| Compound | Symmetry | Case | Method | Remark | Result |
|---|---|---|---|---|---|
| SnO2 | - | sheet | DFT-r2SCAN | - | theoretical band gap E_g 3.38 eV |
| HfSnS4 | P-3m1 | -1.2% biaxial strain in the (0001) plane | PBE+D3(BJ) | - | V/N 21.7 A^3/atom |
| monoclinic NbSn2VS8 | P2/m | - | PBE+D3(BJ) | - | E_form -0.72 eV/atom |
| orthorhombic Sn8AuSb | C222 | - | DFT-PBE | - | E_form 0.02 eV/atom |
| Sn4S3Se | Cmmm | +0.75% biaxial strain in the (001) plane | DFT-PBEsol | - | strain-induced change in total energy 0.878 meV per atom; mean biaxial stress (tension positive) 0.805 GPa |
| rhombohedral NbLiO3 | R3c | uniaxial [0001] strain of +0.8% | DFT-PBEsol | - | avg. transverse strain ε_T -0.216 % |
| trigonal Al4Te2SeS | P3m1 | - | DFT (LDA) | doubtful: it includes the strain energy of another functional's geometry | E_form -0.54 eV/atom |
| cubic Fe3Mo3N | Fd-3m | - | MACE-MPA-0 (machine-learned potential) | not the ground state | V/N 12.0 A^3/atom |
| rhombohedral SnBi2CaO6 | R-3 | -1.5% isotropic strain within the (0001) plane | DFT-PBE | - | (0001) out-of-plane strain 0.710 % |
| GeSi4C5 | Imm2 | - | DFT-PBE | - | V/N 10.9 A^3/atom |
| CoRh | Cmcm | - | RPBE | not the ground state | E_form 0.05 eV/atom |
| orthorhombic Hf2PbBaO6 | Pmm2 | - | DFT-HSE06 | - | theoretical band gap E_g 4.93 eV |
| tetragonal PbCdMnFe | P4mm | at a pressure of 3 GPa | DFT-PBEsol | - | V/N 16.8 A^3/atom |
| orthorhombic OsSe2 | Pnnm | - | PET-MAD-S 1.6 (machine-learned potential) | without LO-TO splitting | highest phonon wavenumber at q = 0 (without LO–TO splitting) 318 1/cm |
| trigonal GeSi4C4Sn | P3m1 | - | DFT (LDA) | - | density of electronic states g(E) within roughly 0.2 eV on either side of the Fermi level 0.096 states/eV per atom |
| monoclinic NbTa5C6 | C2/m | - | DFT-r2SCAN | - | lattice constant a 10.48 Å; b 3.165 Å; c lattice constant 8.921 Å; density 13.26 g/cc; mean nearest-neighbour distance 2.223 Å; angle β between the conventional lattice vectors a and c 115.1 deg |
| rhombohedral Li2Sb2O3Te3 | R3 | - | DFT-PBE | doubtful: it includes the strain energy of another functional's geometry | E_form -0.84 eV/atom |
| Y2Sc3AlN6 | P3m1 | - | DFT (LDA) | - | lattice constant a 3.195 Å; c lattice constant 15.56 Å; density 5.114 g/cc; mean nearest-neighbour distance 2.239 Å; minimum first-shell coordination distance d_min of N 2.143 Å; maximum first-shell N–neighbour separation r_max 2.346 Å |
| CdI2-type MgBr2 | - | +0.5% isotropic strain within the (0001) plane | PBE+D3(BJ) | without LO-TO splitting | highest phonon wavenumber at q = 0 (without LO–TO splitting) 299 1/cm |
| orthorhombic VW2Ti3N6 | Amm2 | at a pressure of 4 GPa | DFT-PBE | - | density of electronic states g(E) within roughly 0.4 eV on either side of the Fermi level 0.418 states/eV per atom |
| GeSi2N4 | R3m | - | DFT-PBEsol | without LO-TO splitting | highest phonon wavenumber at q = 0 (without LO–TO splitting) 931 1/cm |
| orthorhombic Zn2CdMgS4 | Amm2 | +3.6% isotropic strain within the (010) plane | HSE06@PBE | - | theoretical E_g (direct) 2.589 eV |
| monoclinic NbW2CN2 | Cm | Cm-ordered, unlike-pair fraction 67% | TPSS | doubtful: it includes the strain energy of another functional's geometry | relative energy vs. Pm ordering 11.28 meV per atom |
| monoclinic PtTiS4 | C2/m | - | r2SCAN+rVV10 | - | E_form -0.98 eV/atom |